We ran r2SCAN + transition-state theory on O-site H (H_O) in an amorphous InGaZnO4 model cooled at 270 K/ps (avg. over sites) (remark: a learned potential made the glass; not checked against measurements; in r2SCAN it would probably ionise first at some sites) and found that its log10 rate constant (s⁻¹) at 250 °C for M–H → M′–H transfer over the lowest barrier, q = +1 is 0.1.